Calculated properties

## Pd(111) with adsorbed MoCl5 and no other surface species or termination layer, associative (non-dissociative) adsorption at 0.95 nm⁻²
rev-vdW-DF2 results
shortest Mo(adsorbate)-Pd(surface) bond length: 2.66 Å